DFT results

- AlB2N2P (space group I-4m2), (001) in-plane biaxial strain of -2.4%: GGA-PBEsol bulk elastic modulus 245 GPa
- B1 niobium(IV) carbide, external pressure of 4 GPa: GGA-PBEsol bulk elastic modulus 339 GPa [expt.: NbC (Fm-3m) at ambient pressure: bulk modulus 296 GPa]
- δ′-LiAl3 (space group Pm-3m): GGA-PBEsol bulk elastic modulus 67 GPa
- antifluorite dirubidium selenide (space group Fm-3m): GGA-PBEsol bulk elastic modulus 15 GPa